We ran r2SCAN+U on ScMoO4 (Pbcn) and found that its distance to the next valence band of its spin is 0.00 eV.
When AgBiCuF6 (No. 15) is calculated with DFT-r2SCAN, the distance to the next valence band of its spin is 0.13 eV.
When Cu2FeGaO4 (P-3m1) is calculated with r2SCAN+U, the distance to the next valence band of its spin is 0.00 eV.
When Rb2CeScSe4 (No. 10) is calculated with r2SCAN+rVV10, the distance to the next valence band of its spin is 1.45 eV and the distance to the valence top of the other spin is 1.46 eV.
When CaMo(BO3)2 (No. 15) is calculated with r2SCAN+U, the distance to the next valence band of its spin is 0.07 eV.
When Rb2BO3 (No. 194) is calculated with DFT-r2SCAN, the distance to the next valence band of its spin is 0.00 eV.
When Ti2VO6 (No. 58) is calculated with r2SCAN+U, the distance to the next valence band of its spin is 1.41 eV.
When Cs4RbNp3O12 (No. 71) is calculated with DFT-r2SCAN, the distance to the next valence band of its spin is 0.63 eV and the distance to the valence top of the other spin is 0.08 eV.
We ran r2SCAN+U on Na2V(SO4)F3 (No. 2) and found that its distance to the next valence band of its spin is 0.35 eV and its distance to the valence top of the other spin is 0.11 eV.
When LiCr5S8 (No. 8) is calculated with DFT-r2SCAN, the distance to the next valence band of its spin is 0.09 eV.
When CsRuSe2 (No. 15) is calculated with r2SCAN+rVV10, the distance to the next valence band of its spin is 0.14 eV.
We ran DFT-r2SCAN on Th4NpS10 (No. 87) and found that its distance to the next valence band of its spin is 0.00 eV.
When CuGaF5 (No. 71) is calculated with DFT-r2SCAN, the distance to the next valence band of its spin is 0.57 eV.
When Y4MnSe7 (No. 8) is calculated with r2SCAN+rVV10, the distance to the next valence band of its spin is 0.17 eV.
When Y3RuO7 (C2221) is calculated with DFT-r2SCAN, the distance to the next valence band of its spin is 0.04 eV.
When Cu2MnGeSe4 (Pmn21) is calculated with DFT-r2SCAN, the distance to the next valence band of its spin is 0.00 eV.